Computed values

formula	space group	system	expt.	functional	remark	result
Ag3AsSe4	P-43m	-	-	GGA-PBEsol	-	E_form 0.00 eV/atom
K2AgAuS2	P-6m2	-	-	WC	-	E_form -0.65 eV/atom
Ag2Zn3In3	R32	-	-	LDA	-	E_form 0.07 eV/atom
HfNi2Zn	P4/mmm	-	-	GGA-PBEsol	-	lowest optical-branch frequency at the BZ center (negative for an imaginary mode) 114.9 1/cm
zinc blende beryllium selenide	-	-	density = 4.315 g/cm³ (sphalerite), a = 5.14 Å (cF8)	GGA-PBEsol	-	crystal density 4.316 g/cm³; mean NN distance 2.223 angstrom; cell parameter a 5.135 angstrom; mean distance d_avg of the 4 nearest atoms from the Be site 2.223 angstrom
KAgO2	C2/c	-	-	r²SCAN	-	average volume per atom 19.7 Å³ per atom
Ca2HgO2Cl2	C2/m	-	-	GGA-PBEsol	-	average volume per atom 19.4 Å³ per atom
UGeSe	I4/mmm	-	-	mBEEF	-	calculated E_gap 0.00 eV
ZrTeSe	P1	P1 order with 58% unlike pairs	-	r²SCAN	doubtful: it includes the strain energy of another functional's geometry	energy relative to the Cm ordering -30.80 meV per atom
Au2Al2C3	R3m	-	-	WC	doubtful: it includes the strain energy of another functional's geometry	E_form 0.82 eV/atom
Mg4Mn3S6Se	R3m	on the lattice of Mg4Hg3S6Se	-	GGA-PBEsol	-	maximum local spin moment 4.366 μB
Y4Pb3Si5	C2	-	-	optPBE-vdW	-	E_form -0.27 eV/atom